Computed values

1. PhSH adsorbed on bare Co(0001), molecularly adsorbed at 1.19 per nm²: r²SCAN+rVV10 (remark: this method missed its lab check; at best metastable, as a reacted form is lower in r2SCAN+rVV10) E_ads (negative for stable adsorption) -2.21 eV
2. isolated slab with 5 metal-atom layers built from bulk P21/c Hf0.5Zr0.5O2 in the (-111) orientation, cations ordered in alternating Hf and Zr planes, 3 HCl per surface, in-plane cell area 44 Å²: one-shot HSE06 on r²SCAN+rVV10 orbitals and geometries (remark: not checked against measurements; sensitive to the arrangement of H) ionisation energy change ΔIE from the bare film (bulk band-edge reference, two-face average) 1.53 eV
3. Pca2₁ HfO2, single-domain (001) epitaxial film at -3% in-plane biaxial strain, 1 ∥ long axis, 3 ∥ polarization defined relative to the fluorite phase: r²SCAN (remark: not checked against measurements) piezoelectric stress coefficient e33 -0.32 C m⁻², piezoelectric stress coefficient e31 -0.78 C m⁻², piezoelectric stress coefficient e32 -1.55 C m⁻², piezoelectric stress coefficient e15 0.00 C m⁻², piezoelectric stress coefficient e24 0.84 C m⁻²
4. amorphous In-Ga-Zn oxide (In:Ga:Zn = 10:1:1), In atom (bonded to 5 O at 2.08 to 2.21 Å), defect-free, quenched sample 4: r²SCAN (remark: such values missed their lab check, which had only other elements; a learned potential made the glass; the sign means little, as η is near 1) indium-115 quadrupolar coupling C_Q -224 MHz, asymmetry ηQ of the quadrupole coupling tensor 0.94
5. CH3C(CH)OH(ads) → CH3C(CH)O(ads) + H(ads) on the Ru(10-15) surface: RPBE//rev-vdW-DF2 (remark: not checked against measurements) reaction energy relative to isolated adsorbed species, without coadsorbate interactions -0.46 eV
6. a-SiO2 with a surface OH coverage of 4.1 per nm², reaction O-[C5H13O2Si]* + Hf(NMe2)4 → O-Hf(NMe2)3* + [C5H13O2Si]NMe2 (Hf(NMe2)4 = tetrakis(dimethylamido)hafnium) at a full inhibitor layer of trimethoxy(propyl)silane (bound by Si(nPr)(OMe)3 + H* → SiC5H13O2* + CH4O; 2.8 per nm²), surface cell area 1.45 nm²: ωB97M-V//r²SCAN+rVV10 (remark: not checked against measurements; one patch of a glass that a learned potential made; the slab has a lower form) ETS relative to the separated reactants 1.53 eV, activation energy from the adsorbed state 2.29 eV, ΔE_rxn (separated reactants → adsorbed products) 0.39 eV, net reaction energy with reactants and products at infinite separation 0.06 eV
7. (10-14)-oriented NiCl2 surface, reaction Ni(THF)* + THF(g) → Ni(THF)2* at a top Ni atom (originally bonded to 5 Cl), 1.44 nm² supercell: ωB97M-V//r²SCAN+rVV10 (remark: not checked against measurements) ligand uptake energy (negative = exothermic) -0.11 eV
8. Hf0.5Zr0.5O2 (Pca2₁) doped with Ge at 3.12% of the cation sublattice, cell relaxed to zero stress, single Zr16Hf15GeO64 SQS, all units switched together via the tetragonal structure: r²SCAN (remark: the same calculation in r2SCAN+rVV10 missed its lab check; real films switch at far lower fields) intrinsic coercive field from the maximum slope of the switching path, forward 11.0 MV/cm, intrinsic coercive field from the maximum slope of the switching path, backward 10.1 MV/cm
9. tetragonal Al3Ti (I4/mmm), Co atom occupying an Al lattice site (CoAl), Al site (2b) in the TiAl3-type structure: GGA-PBEsol (remark: not checked against measurements) formation energy relative to the most stable Co site in the extreme Al-rich limit, where a native defect has zero formation energy 2.24 eV, formation energy relative to the most stable Co site in the extreme Ti-rich limit, where a native defect has zero formation energy 0.49 eV, E_f − E_f,min for Co sites at mid-range chemical potentials 0.99 eV
10. corundum-type Ga2O3, Ta atom occupying a Ga lattice site (TaGa), q = +2, defect density 1×10²⁰ cm⁻³, without phonon-carrier scattering: PBEsol (partly with r²SCAN force constants) + T-matrix and Boltzmann transport (remark: the same calculation in r2SCAN missed its lab check on dopants that give free carriers) average inverse relaxation time for phonon-defect scattering at 1.5 THz (mass term only) 1.1 ns⁻¹, average inverse relaxation time for phonon-defect scattering at 2 THz (mass term only) 5.4 ns⁻¹, average inverse relaxation time for phonon-defect scattering at 3 THz (mass term only) 110 ns⁻¹, average inverse relaxation time for phonon-defect scattering at 4 THz (mass term only) 50 ns⁻¹, average inverse relaxation time for phonon-defect scattering at 6 THz (mass term only) 43 ns⁻¹, average inverse relaxation time for phonon-defect scattering at 8 THz (mass term only) 34 ns⁻¹
11. SnCl4 adsorbate on the clean (111) surface of iridium, coverage 0.98 per nm², reacted: split into SnCl3 (on Ir) and Cl (on Ir), 1 Sn-Cl bond opened: rev-vdW-DF2 (remark: the same calculation in r2SCAN+rVV10 missed its lab check; other products may be lower) reaction energy for chemisorption from the gas, with reaction at the surface (negative = exothermic) -3.17 eV
12. 5-layer stack of WSe2 in AbA BcB CaC AcA CaC stacking, stacking sequence read from the bottom up, capital letters denote anions: HSE06 on r²SCAN+rVV10 geometries (remark: not checked against measurements) VBM at Γ relative to the vacuum level above -5.256 eV, layer-resolved VBM weight (layer 1, numbered bottom to top) 3 %, layer-resolved VBM weight (layer 2, numbered bottom to top) 18 %, layer-resolved VBM weight (layer 3, numbered bottom to top) 39 %, layer-resolved VBM weight (layer 4, numbered bottom to top) 33 %, layer-resolved VBM weight (layer 5, numbered bottom to top) 8 %
13. substitutional As atom in the top layer of W(110): rev-vdW-DF2 height h of As above the top atoms of the bare surface 0.28 Å, off-center displacement of As 0.28 Å, distance from the arsenic atom to its nearest tungsten neighbor 2.77 Å, Bader charge on As -0.61 e, largest shift in a host atom's position 0.04 Å
14. clean Mo(110), reaction C7H5O* + H2 → benzaldehyde + H* at a full inhibitor layer of benzaldehyde (bound by benzaldehyde → C7H5O* + ½ H2; 2.0 per nm²), A = 1.54 nm², P = 10 Pa: transition-state theory on optB88-vdW//r²SCAN+rVV10 (remark: r2SCAN+rVV10 missed its lab check on layers' densities and losses; a barrierless path may exist; the saddle covers only part of the step; the saddle may be that of another motion; the top comes before the co-reactant splits) base-10 logarithm of the per-site net rate in s⁻¹ at 150 °C, assuming no competing reactions -22.8, base-10 logarithm of the per-site net rate in s⁻¹ at 250 °C, assuming no competing reactions -16.3, base-10 logarithm of the per-site net rate in s⁻¹ at 350 °C, assuming no competing reactions -12.3, base-10 logarithm of the per-site net rate in s⁻¹ at 450 °C, assuming no competing reactions -9.4
15. 4H-SiC (P63mc) with Sb on 6.25% of the Si sites (3.0×10²¹ cm⁻³), periodic array of neutral dopants, site beside 4 C (quasi-cubic), at the undoped r2SCAN lattice, a competing form, moved to the site beside 4 C (hexagonal), site symmetry 3m: r²SCAN (remark: not checked against measurements) energy above the most stable configuration (3m site symmetry) 0.01 eV, mean NN distance dNN of Sb 2.045 Å, shortest distance from Sb to an atom in its first coordination shell 2.039 Å, d_max(Sb–NN) 2.063 Å, off-centre displacement of antimony 0.00 Å
16. amorphous InGaZnO4 with 6.0 HBr nm⁻² adsorbed on the clean surface, removal of one surface atom as GaBr3(g), 1.16 nm² supercell: rev-vdW-DF2//r²SCAN+rVV10 (remark: not checked against measurements; a rebuilt layer, which a real surface needn't reach; an upper bound; one patch of a glass that a learned potential made) lowest-energy removal cost among the sites examined, any ligands taken off the surface 3.22 eV
17. otherwise clean Si(001)-2×1 with one P atom in the nearest like top site not bonded to the site, reaction PH2* → PH* + H* (decomposition of an adsorbed fragment; the group's H moves to a surface Si atom that is two bonds from its site, and its P atom bonds to a surface Si atom that is bonded to its site) at the two atoms of one dimer (Si-PH2 and Si-H), 2.36 nm² supercell: transition-state theory on RPBE//r²SCAN+rVV10 (remark: r2SCAN+rVV10 missed its lab check on barriers; a bare dimer is flat rather than buckled in some state; a structure isn't fully relaxed; its electronic state is in doubt) log10 of k in 1/s for the activated step at a temperature of 400 °C 5.3, log10 of k in 1/s for the activated step at a temperature of 600 °C 6.9, log10 of k in 1/s for the activated step at a temperature of 800 °C 8.0, log10 of k in 1/s for the activated step at a temperature of 1000 °C 8.7
18. gas-phase reaction Mo(CO)5 + Si(OH)(NH2)3 → MoH(OSi(NH2)3)(CO)5, second reactant: a molecular model of a silanol on nitride; surface modeled: silicon nitride: ωB97X-D3(BJ) Δ‡S at 298 K and 1 bar (singlet PES, referenced to separated reactants) -176.2 J/(mol K), ΔE_ZPE (singlet TS minus separated reactants) -10.6 kJ mol⁻¹
19. gas-phase elimination of atomic chlorine from GaCl2(OH)⁺ yielding GaCl(OH)⁺: ωB97M-V//ωB97X-D3(BJ) (remark: not checked against measurements) dissociation energy at 0 K 0.96 eV
20. TiSi2 (Fddd), Ta on Si's site, with a the shortest axis and c the longest: PBEsol + defect scattering theory (remark: not checked against measurements) Tr(Δρ0)/(3c) (c → 0) 29.8 μΩ cm per at.%
21. Co lattice-matched in-plane to an V(100) substrate, 3 ML: r²SCAN+rVV10 (remark: the slab's magnetism may be an artefact) work function 4.52 eV, minimum first-layer–substrate V distance 2.52 Å, Bader partial charge per atom in the first layer -0.49 e, layer-resolved Hirshfeld spin moment per atom of the top layer, absolute value 2.13 μ_B, surface d-band center vs. EF, top layer -2.04 eV
22. anatase TiO2 co-doped with 1 La and 1 Sb on Ti sites per 8 formula units, stress-free P1 cell, most stable atomic arrangement found, axes from the ideal anatase lattice (a ≤ b), evaluated for a single domain at 0 K with strain clamped: GGA-PBEsol (remark: the same calculation in r2SCAN+rVV10 missed its lab check; the cell is polar, so this may be a frozen ferroelectric's response) lowest principal static dielectric constant 19.9, intermediate principal component of the diagonalized static dielectric tensor 27.1, largest principal static dielectric constant 72.9
23. gas-phase dissociation GeHMe2Cl → GeHMeCl + CH3: r²SCAN-D4//ωB97X-D3(BJ) (remark: not checked against measurements) dissociation energy at 0 K 3.13 eV
24. the reaction HCHO* → HCO* + H* on Co/Si-terminated CoSi(100): RPBE//rev-vdW-DF2 (remark: not checked against measurements) reaction energy relative to isolated adsorbed species, without coadsorbate interactions 0.11 eV
25. gas-phase dissociative ionization e⁻ + Ru(acac)(CO) → Ru(CO)⁺ + acac + 2 e⁻, acac: acetylacetonato: ωB97M-V//ωB97X-D3(BJ) (remark: not checked against measurements) Eth (thermochemical, 0 K) 11.21 eV
26. amorphous In-Ga oxide (In:Ga = 3:1), O atom (bonded to 2 In and 1 Ga at 1.94 to 2.14 Å), defect-free, quenched sample 1: LAK on r²SCAN geometries (remark: such values missed their lab check; a learned potential made the glass) ¹⁷O quadrupolar coupling constant C_Q 2.64 MHz
27. hydroxylated monoclinic ZrO2(-111), with 4.5 bridging OH per nm², reaction [C4H9S]* + Hf(NMe2)4 → NMe2* + [C4H9S]Hf(NMe2)3 (Hf(NMe2)4 = tetrakis(dimethylamido)hafnium) at a full inhibitor layer of butanethiol (bound by BuSH + OH* → C4H9S* + H2O; 3.0 per nm²), less one molecule per cell,, 1.33 nm² cell, gas at 10 Pa: transition-state theory on ωB97M-V//r²SCAN+rVV10 (remark: not checked against measurements; no saddle was found; the adsorbed product is only the whole precursor, with a bridging ligand; the products lie above the transition state; with estimated vibrations) base-10 logarithm of the per-site net rate in s⁻¹ at 150 °C, assuming no competing reactions -6.4, base-10 logarithm of the per-site net rate in s⁻¹ at 250 °C, assuming no competing reactions -4.5, base-10 logarithm of the per-site net rate in s⁻¹ at 350 °C, assuming no competing reactions -3.2
28. one Pd atom on free-standing pristine graphene, at 6% biaxial tension: HSE06+rVV10 on r²SCAN+rVV10 geometries (remark: not checked against measurements) ΔE‡ for passage through the sheet, relative to the landing site 5.70 eV
29. 3C-SiC (F-43m), Si self-interstitial (Si_i), ground-state configuration in each charge state: HSE (remark: not checked against measurements) lowest principal value of the defect elastic dipole, q = +3, Fermi energy at the valence-band maximum (expansion positive) 11.6 eV, intermediate principal value of the elastic dipole tensor (positive = expansive) for charge state +3, Fermi level at the VBM 13.1 eV, highest elastic dipole principal value for the defect with charge +3, Fermi level at the top of the valence band (expansion positive) 13.1 eV
30. an O vacancy near the interface of amorphous SiO2 on amorphous InGaZnO4 (model 2), 5.2 Å into the amorphous InGaZnO4 from interface 1, at a site bonded to 1 Ga + 1 In + 2 Zn: HSE (remark: one site in one model; shallow levels aren't counted; a nearby site is lower; a lower state of another sort isn't counted; a lower structure may be missing) stable charge state at the VBM of amorphous InGaZnO4 2 e, q(EF = E_CBM), a-InGaZnO4 0.00 e
31. orthorhombic LaPd2Ga (Pnma), r2SCAN-relaxed structure, c < b < a: PBEsol + Boltzmann transport with a constant mean free path (remark: the same calculation in r2SCAN missed its lab check; a component's sign depends on the scattering that is assumed) ordinary low-field Hall coefficient RH for B ∥ a at 295 K (negative for electrons) 3.00 ×10⁻¹⁰ m³/C, low-field Hall coefficient R0 for H ∥ b at T = 295 K -2.63 ×10⁻¹⁰ m³/C, ordinary weak-field Hall coefficient at 295 K with the field along the c axis (negative for electron-like carriers) 0.433 ×10⁻¹⁰ m³/C, direction-averaged initial slope dρ_H/dB of the ordinary Hall resistivity at 295 K (negative if electron-like) 0.268 ×10⁻¹⁰ m³/C
32. amorphous Al2O3 with 7.2 F per nm², Co atom (bonded to 7 C) of intact adsorbed CoCp(CO)2, coverage 0.90 per nm²: r²SCAN ΔSCF on r²SCAN+rVV10 geometries (remark: its lab check passed, but had no case like this; one small patch, and a learned potential made the glass; the surface is metastable, as it has a lower form; its calibration, in a metal, may not carry over; a bond of the surface opens; less sure for a transition metal in a compound) Co 2p3/2 core ionization energy (relative to the vacuum level of the surface with no adsorbate, calibrated using one experimental peak) 787.30 eV